When C on O's site next to Li on Ga's site in β-Ga2O3 [C2/m] (charge +2, at a 6-fold site of Ga, 3-fold site of O and a 4-fold site of O, C1 symmetry) is calculated with r²SCAN (remark: the structure may be metastable in r2SCAN), the mean distance from C to 2 O neighbours (for the defect's C) is 1.291 Å, the mean distance from Li to 2 O neighbours (for the defect's Li) is 1.838 Å and the net spin moment is 0 μB.